{"compound": "LaNa2BiS4", "space_group": "No. 2", "system": "-1% [001] uniaxial strain", "method": "r2SCAN", "mean electron effective mass [electron masses]": 0.93}
{"compound": "Cs3MoO3H3", "space_group": "No. 146", "system": "[1-100] axis strained by +2%, remaining dimensions unchanged", "method": "r2SCAN", "mean electron effective mass [electron masses]": 1.17}
{"compound": "B4NP2As", "space_group": "Pm", "method": "r2SCAN", "remark": "doubtful", "mean electron effective mass [electron masses]": 0.50}
{"compound": "Mg2Al2Se5", "space_group": "No. 164", "system": "under 1 GPa", "method": "SCAN+rVV10", "mean electron effective mass [electron masses]": 0.20}
{"compound": "orthorhombic Bi2Se3", "system": "shear strain of +1.5% between the [010] and [001] directions", "method": "PBEsol", "mean electron effective mass [electron masses]": 0.19, "lab value": "unstrained Bi2Se3 (R-3m): electron mass = 0.155 m_e"}
{"compound": "HfO2", "space_group": "P42/nmc", "method": "HSE06", "remark": "doubtful: the result may have an error that comes from the set-up or the analysis", "mean electron effective mass [electron masses]": 0.80}
{"compound": "SrZnSi2O6", "space_group": "No. 148", "method": "SOGGA", "mean electron effective mass [electron masses]": 0.48}
{"compound": "C6H6BIO2", "space_group": "No. 2", "method": "rVV10", "mean electron effective mass [electron masses]": 1.72}
{"compound": "Ca4MgSe5", "space_group": "No. 166", "method": "PBEsol", "mean electron effective mass [electron masses]": 0.40}
{"compound": "MgBeCd2Te4", "space_group": "P3m1", "system": "on the lattice of MgBeZn2Te4", "method": "AM05", "remark": "doubtful", "mean electron effective mass [electron masses]": 0.16}
{"compound": "PbZn3S4", "space_group": "No. 160", "method": "r2SCAN", "mean electron effective mass [electron masses]": 0.70}
{"compound": "CS2", "space_group": "No. 136", "system": "under 1.5 GPa", "method": "rev-vdW-DF2", "mean electron effective mass [electron masses]": 0.87}
{"compound": "Mo3Se5Te", "space_group": "No. 8", "method": "GFN1-xTB (tight binding)", "remark": "doubtful: it relaxed to a cell whose proportions differ from the given one's by over 8%", "mean electron effective mass [electron masses]": 0.95}
{"compound": "defect chalcopyrite HgGa2Se4", "system": "+2% [001] uniaxial strain", "method": "PBEsol", "mean electron effective mass [electron masses]": 0.10}
{"compound": "Ag3CuIn4Te8", "space_group": "P-4", "method": "r2SCAN", "mean electron effective mass [electron masses]": 0.05}
{"compound": "C2H6Zn", "space_group": "No. 14", "method": "rVV10", "mean electron effective mass [electron masses]": 0.65}